DFT results

monoclinic NbCrB8 [C2/m] by DFT (r2SCAN) → avg. distance from Cr to its 12 NNs 2.236 Å, avg. distance from Nb to its 12 NNs 2.282 Å